dielectric-dependent range-separated hybrid r2SCAN run on Nb_i (intralayer) in free-standing monolayer 2H-MoS2 finished: ground-state charge for electron chemical potential at midgap = 0.00 e, upper end of the range of stable charges = 1 e, lowest accessible stable charge state q = -1 e
hybrid DFT (HSE06) run on C_N(inner) in freestanding 1L WSi2N4 finished: ground-state charge for electron chemical potential at midgap = -1 e, upper end of the range of stable charges = 0.00 e, lowest accessible stable charge state q = -1 e
hybrid DFT (HSE06) run on rhombohedral YOF, P on the F site, with the pure elements as reservoirs (remark: not checked against measurements) finished: energetically most favorable charge state, Fermi level halfway between VBM and CBM = 4 e, defect formation energy ΔHD,q (q = +4, EF = EV) = -4.44 eV
r2SCAN+rVV10 run on Si substitutional at the S site of freestanding single-layer GaS finished: ground-state charge for electron chemical potential at midgap = 0.00 e
rev-vdW-DF2 run on free-standing GaSe monolayer with an K adatom finished: ground-state charge for electron chemical potential at midgap = 1 e
rev-vdW-DF2 run on O_Se in the top Se plane paired with the nearest-site O_Se in the bottom plane of free-standing ML 2H-MoSe2 finished: ground-state charge for electron chemical potential at midgap = 0.00 e
dielectric-dependent range-separated hybrid r2SCAN run on single Ni adatom on a free-standing 2H WSe2 monolayer with 2% in-plane biaxial compression finished: ground-state charge for electron chemical potential at midgap = 0.00 e, upper end of the range of stable charges = 1 e, lowest accessible stable charge state q = 0.00 e
dielectric-dependent range-separated hybrid r2SCAN run on adsorbed Cr atom (Cr_ad) on free-standing monolayer 1T-HfS2 (remark: a charge is only barely stable) finished: ground-state charge for electron chemical potential at midgap = 1 e, upper end of the range of stable charges = 2 e, lowest accessible stable charge state q = -2 e
hybrid DFT (HSE06) run on Mn substitutional at the Pt site of freestanding single-layer 1T-PtSe2 finished: ground-state charge for electron chemical potential at midgap = 0.00 e, upper end of the range of stable charges = 0.00 e, lowest accessible stable charge state q = -1 e
r2SCAN+rVV10 with HSE06 band edges run on α-SnO (P4/nmm), Si interstitial, with the pure elements as reservoirs (remark: an unsure finite-size correction; a lower state may be missing; not checked against measurements) finished: energetically most favorable charge state, Fermi level halfway between VBM and CBM = 2 e
hybrid DFT (HSE06) run on adsorbed Al atom on suspended monolayer GeS with the puckered, black-phosphorus-like structure finished: ground-state charge for electron chemical potential at midgap = 1 e, upper end of the range of stable charges = 1 e, lowest accessible stable charge state q = -1 e
hybrid DFT (HSE06) run on Ti_W in free-standing monolayer 2H-WTe2 finished: ground-state charge for electron chemical potential at midgap = -1 e, upper end of the range of stable charges = 0.00 e, lowest accessible stable charge state q = -2 e
dielectric-dependent range-separated hybrid r2SCAN run on Sc_S in free-standing monolayer 2H-WS2 finished: ground-state charge for electron chemical potential at midgap = 0.00 e, upper end of the range of stable charges = 1 e, lowest accessible stable charge state q = -1 e